{"compound": "hexagonal Pt6Ge2Si", "space_group": "P-6", "method": "MACE-MPA-0 (machine-learned potential)", "lowest optical phonon at the zone centre (negative if imaginary) [cm⁻¹]": -51.94}
{"compound": "trigonal ordered Ta0.5Nb0.5C", "space_group": "P3m1", "method": "MACE-MPA-0 (machine-learned potential)", "lowest optical phonon at the zone centre (negative if imaginary) [cm⁻¹]": 66.27}
{"compound": "tetragonal PtNi4Si5", "space_group": "P4/mmm", "method": "MACE-MPA-0 (machine-learned potential)", "lowest optical phonon at the zone centre (negative if imaginary) [cm⁻¹]": -58.10}
{"compound": "hexagonal ReB2", "space_group": "P63/mmc", "method": "PET-OMat-S (machine-learned potential)", "lowest optical phonon at the zone centre (negative if imaginary) [cm⁻¹]": 150.6}
{"compound": "tetragonal ZrSiS (zirconium silicon sulfide)", "space_group": "P4/nmm", "system": "(110) plane strained biaxially by +1.6%, remaining dimensions unchanged", "method": "PET-MAD-S 1.6 (machine-learned potential)", "lowest optical phonon at the zone centre (negative if imaginary) [cm⁻¹]": 127.4}
{"compound": "orthorhombic Y2O3 (yttrium oxide)", "space_group": "Pbcn", "system": "in the unit cell of In2O3", "measured": "unstrained Y2O3 (Ia-3): electronic permittivity 3.72 (square of refractive index); unstrained Y2O3 (cubic C-type (bixbyite), Ia-3): refractive index 1.89 (at 1050 nm)", "method": "DFT-PBE", "lowest optical phonon at the zone centre (negative if imaginary) [cm⁻¹]": 86.28, "mean electronic relative permittivity": 4.354, "long-wavelength refractive index (mean over directions)": 2.087}
{"compound": "trigonal Li2MnN2", "space_group": "P-3m1", "method": "DFT-PBEsol", "lowest optical phonon at the zone centre (negative if imaginary) [cm⁻¹]": 315.0}
{"compound": "orthorhombic HgPbSSe", "space_group": "Pmm2", "method": "DFT-r2SCAN", "lowest optical phonon at the zone centre (negative if imaginary) [cm⁻¹]": 11.07}